First-principles data

tetragonal AlCuNiTi (space group P4mm), +2.4% biaxial (001) strain at constant perpendicular cell length; DFT-PBE (remark: doubtful); magnetic moment: 0.13 μB/atom
Tl3Br2I (space group P-6m2); DFT-PBE; calculated smallest direct gap: 1.733 eV
Ti5C2N3 (space group R-3m); MACE-MPA-0 (machine-learned potential); formation enthalpy: -1.45 eV/atom
PbSiGe2 (space group Pmm2), +3% uniaxial strain along [100]; rev-vdW-DF2; energy relative to the unstrained structure: 5.046 meV atom⁻¹; uniaxial stress (tension positive): 1.912 GPa
SnPbS<sub>2</sub>, two-dimensional (2D) nanosheet, biaxial in-plane strain ε = +0.75%; HSE06@PBE; calculated bandgap: 1.99 eV
trigonal Ta<sub>3</sub>Ti<sub>3</sub>C<sub>4</sub>Si<sub>2</sub> (space group P3m1); DFT-PBE; volume: 12.6 Å3/atom
HfTa2N3 (space group P-3m1); MACE-MPA-0 (machine-learned potential); Voigt–Reuss–Hill shear modulus: 63.54 GPa; Young's modulus (Voigt–Reuss–Hill average): 178.2 GPa; C11: 398.1 GPa; C12: 281.0 GPa; C13: 259.5 GPa; C33: 354.6 GPa
tetragonal AgLi<sub>5</sub>O<sub>2</sub>S (space group P4/mmm), -1.5% axial strain in the [100] direction; optB88-vdW (remark: doubtful); harmonic average of the effective mass of holes over crystal directions: 1.194 m0
LaAgTi2O6 (space group P4/mmm); DFT-PBE (remark: without LO-TO splitting); ω<sub>max</sub>(Γ): 715 cm-1
monoclinic NbBiAlLiO<sub>6</sub> (space group Pm); DFT-PBEsol; formation enthalpy: -2.40 eV/atom
trigonal TiC (space group P3m1); rSCAN (remark: doubtful: it includes the strain energy of another functional's geometry); formation enthalpy: -0.06 eV/atom; vs measured: TiC (NaCl type, Fm-3m): formation enthalpy -184.6 kJ/mol (293 K)
rhombohedral SnZn<sub>2</sub>GeO<sub>6</sub> (space group R3); DFT-PBEsol; electron effective mass: 0.20 m0
monoclinic Nb<sub>2</sub>ZnCdS<sub>7</sub> (space group C2), under biaxial strain of +1.5% in the (001) plane; PET-OMat-S+D3(BJ) (machine-learned potential); volume: 23.8 Å3/atom
2H-ZnS, -3.6% biaxial (11-20) strain at constant perpendicular cell length; revPBE; energy relative to the unstrained structure: 29.91 meV atom⁻¹
ScAlSi2O7 (space group C2), +1.5% biaxial strain in the (100) plane, other dimensions held; hybrid DFT (HSE06); calculated smallest direct gap: 6.419 eV
monoclinic AlGa<sub>3</sub>O<sub>6</sub> (space group Cm), +3% biaxial (001) strain at constant perpendicular cell length; DFT (LDA); energy relative to the unstrained structure: 22.34 meV atom⁻¹; average of the two in-plane principal stresses (tension taken as positive): 11.31 GPa